crystal	space group	system	method	surface energy [J/m²]
Hf4Fe7Co	P-62m	(0001) surface plane	r2SCAN	2.58
ZrNbMn4	R3m	(10-11) surface plane	r2SCAN+rVV10	2.22
B2S	I41/amd	(110) surface plane	r2SCAN	1.73
ScMnNi4	F-43m	(210) surface plane	r2SCAN	2.23